We ran LDA on rhombohedral CoNi3Si4 (R3) and found that its mean atomic volume is 10.6 Å^3/atom. We ran PBEsol on LuKTe2 (I4/mcm) and found that its reciprocal of the direction-averaged inverse hole effective mass is 0.801 mₑ. We ran r2SCAN on hexagonal manganese diboride (P6/mmm) (remark: not the ground state) and found that its net spin moment is 0.97 μ_B/atom. In experiments on it, the saturation moment per atom is 0.19 μB (per Mn atom, corrected for Mn3B4 impurity). When tetragonal CuAsSe2 (I-42d) is calculated with PET-OMAD-S (machine-learned potential), the formation energy from the elements is 0.02 eV per atom. In the lab, CuAsSe2 (phase not stated) shows a formation enthalpy of -73.8 kJ/mol (298 K, EMF). We ran rigid-ion Morse (force field) on tetragonal Ca2TiSnO6 (P4/mmm) and found that its C44 is 96.83 GPa. We ran AM05 on SnGeTe2 (P4/mmm) (+3% biaxial strain in the (001) plane) and found that its energy relative to the unstrained structure is 21.17 meV/atom and its half-trace of the in-plane stress tensor (compression negative) is 3.616 GPa. We ran PBE on orthorhombic Rb2TaNbO6 (Pmm2) (remark: doubtful) and found that its average electron effective mass is 0.51 mₑ. We ran GFN1-xTB (tight binding) on monoclinic AlGa4PAs4 (Cm) and found that its isotropic shear modulus μ (Hill approximation) is 29.95 GPa, its VRH Young's modulus is 76.46 GPa, its Poisson's ratio (Voigt–Reuss–Hill average) is 0.277, its empirically predicted hardness H_V is 4.522 GPa, its longitudinal wave speed c_L in a polycrystal is 4.612 km/s and its polycrystalline shear wave velocity is 2.563 km/s. When ZnSiN2 (P3m1) is calculated with PBE, the calculated minimum direct energy gap is 0.610 eV. When VMoN2 (P4/mmm) is calculated with HSE06 (remark: doubtful), the calculated E_gap is 0.00 eV. We ran r2SCAN on orthorhombic ordered Sn0.5Si0.5O2 (Cmmm) (-1% biaxial strain in the (001) plane) and found that its lowest optical phonon frequency at Γ (imaginary shown as negative) is 143.7 1/cm and its average ε_∞ is 3.718. We ran PBE+U on Eu2IrGa3 (P63/mmc) and found that its largest local magnetic moment (spin contribution) is 6.740 μ_B.